DFT results

HSE06 hybrid DFT predicts that an interstitial N2 molecule in amorphous Ga-Zn oxide (Ga:Zn = 1:1) (remark: a learned potential made the glass; not checked against measurements; a lower hop is often missed; one hop doesn't show how mobile it is) has a σ of the lowest single-hop migration energy Em of N2 over void-adjacent sites (q = 0) of 0.40 eV.